| Formula | Space group | System | Functional | Remark | Result |
|---|---|---|---|---|---|
| the reaction Al(CH3)3* + ZrF4* → Al(CH3)3F* + ZrF3* on Al-terminated D023-ZrAl3(110) | - | - | rev-vdW-DF2 | this method missed its lab check; the barrier may be too low, as DFT didn't follow the whole path | E$_{act}$ vs. separately adsorbed reactants 1.53 eV |
| Al$_{3}$Ni$_{2}$ | P$\bar{3}$m1 | Ge diffusing by the vacancy mechanism, on Al's site, paired with a vacancy of Al | PBEsol on r2SCAN geometries | not checked against measurements; a lower resting form in this method isn't counted; an upper bound; activation energies built on it missed their lab check | barrier to migration parallel to the (001) plane 0.74 eV; upper bound on the migration barrier for three-dimensional diffusion 1.10 eV; highest transition-state energy among the impurity hops, referenced to the ground-state impurity–vacancy complex 0.66 eV |
| reaction RuCp2* → Ru(cyclo[CCHCHCHCH])(Cp)* + H* on Ru(10-15) precovered with 11.8 H per nm² | - | 1.69 nm² cell | rev-vdW-DF2 | this method missed its lab check on clean surfaces' barriers | apparent activation energy relative to the gas-phase reactant -1.79 eV |
| the aqueous cleavage of the Ti-O bond of Ti(OH)3-OTi(OH)3 (a cluster model of TiO2) by H3PO4 | - | 1 further explicit water, etchant at 1 mol/L, a path on which the metal first binds the new group | PBE0-D3(BJ)/SMD//B3LYP-D4 | this method missed its lab check; the change with temperature is unreliable; rough, as its top isn't a saddle; B3LYP-D4 and ωB97M-V disagree, so the saddle may be misplaced; the metal has fewer neighbors than in many solids, so may react far more easily than its film; the metal may hold too few waters; ωB97M-V's barriers on metals are below measured ones; forms with a further bridge, which can be much lower, were left out | decadic logarithm of the Eyring–Polanyi rate per bond in s⁻¹ at 80 °C with etchant at 1 mol dm⁻³ 5.5; decadic logarithm of the Eyring–Polanyi rate per bond in s⁻¹ at 160 °C with etchant at 1 mol dm⁻³ 6.7 |
| polar orthorhombic Hf$_{0.5}$Zr$_{0.5}$O$_{2}$(001) thin film (space group Pca2_1) with silicon-terminated CoSi$_{2}$(001) top and bottom electrodes shorted together | - | 8 cation planes thick, ordered alloy, fluorite-type CoSi2 strained to fit the film, abrupt single-domain model, polarization counted from cubic fluorite, with 1/2 O removed and 1/2 N added for each outermost cation at its top interface, polarized away from the top interface | r2SCAN+rVV10 | not checked against measurements; the electrode is strained by up to 5.1% | E$_{⊥}$ in the film (normal to the film plane, negative if opposing P) 0.0 MV/cm |
| CH$_{3}$CH$_{2}$I(ads) on Ir(111) precovered with cyclopentadienyl (Cp) groups at 1.9 per nm² | - | 1.61 nm² cell | RPBE//rev-vdW-DF2 | the same calculation in rev-vdW-DF2 missed its lab check on clean surfaces; the layer has a lower arrangement that the search missed | ΔE$_{ads}$ (negative for stable adsorption) 0.17 eV |
| zircon-type HfO$_{4}$Si | - | Ti$_{\mathrm{Hf}}$-B$_{\mathrm{Si}}$, in its lowest form at each charge | DD-r2SCAN | the pair may not be bound; the supercell may bias an open shell's anisotropy; not checked against measurements | P$_{min}$ (q = -2, E$_{F}$ at VBM), lowest principal value of the elastic dipole tensor P$_{ij}$ (P > 0 for expansion) -12.5 eV; intermediate principal double-force moment of the defect (elastic dipole, positive = expansive), charge -2, Fermi level at the top of the valence band -8.5 eV; largest elastic dipole eigenvalue at charge -2, Fermi energy at the valence-band maximum (positive if the lattice expands) -7.2 eV |
| 2H-Se$_{2}$W | - | O$_{\mathrm{Se}}$-Nb$_{\mathrm{W}}$, 2H polytype, at the measured lattice, charge -1, atom: W with 1 O at 2.06 Å and 5 Se at 2.52 to 2.54 Å, 2.1 Å from the defect | PBEsol ΔSCF on r2SCAN geometries | such values missed their lab check, which had only other elements | W 4f core-level shift relative to the perfect crystal -0.15 eV |
| gas-phase ion-pair formation e⁻ + GaH(NMe2)2 → GaH(NMe2)⁻ + NMe2⁺ (rearranged) + e⁻ | - | - | PBE0-D3(BJ)//ωB97X-D3(BJ) | not checked against measurements | 0 K thermochemical threshold energy 7.67 eV |
| Si | Fd-3m | interstitial Pt at the 90° Shockley partial, Burgers vector 1/6⟨112⟩, line along ⟨110⟩, glide plane (111), core structure: glide set, with the single-period reconstruction, one defect per 15.4 Å of line | r²SCAN | - | nearest-neighbour distance of Pt in the bulk, charge state 0 2.40 Å; Löwdin charge of Pt in the bulk, charge state 0 0.32 e; relaxation volume Ω$_{rel}$ in the bulk for charge state 0 14.0 Å3 |
| reaction Ni(iPr-dad)2(g) + Si2H6(g) → NiSi2(s) + 2 iPr-dad(g) + 3 H2(g) | - | iPr-dad: 1,4-diisopropyl-1,4-diazabutadiene | rev-vdW-DF2 | this method missed its lab check, putting depositions too far uphill | electronic energy change of the reaction, ΔE -0.71 eV; reaction free energy at 200 °C with each gas at 1 bar -2.86 eV; reaction free energy at 300 °C with each gas at 1 bar -3.26 eV; reaction free energy at 400 °C with each gas at 1 bar -3.67 eV |
| B1 MgO | - | P$_{\mathrm{i}}$ center, charge -1, no free-carrier scattering, 1e20 defects/cm³ | r2SCAN + T-matrix and Boltzmann transport | this method missed its lab check on dopants that give free carriers; the defect's scattering is probably a little low | average inverse phonon lifetime due to defects at 2 THz 18 ns⁻¹; average inverse phonon lifetime due to defects at 3 THz 160 ns⁻¹; average inverse phonon lifetime due to defects at 4 THz 420 ns⁻¹; average inverse phonon lifetime due to defects at 6 THz 430 ns⁻¹; average inverse phonon lifetime due to defects at 8 THz 240 ns⁻¹; average inverse phonon lifetime due to defects at 12 THz 320 ns⁻¹ |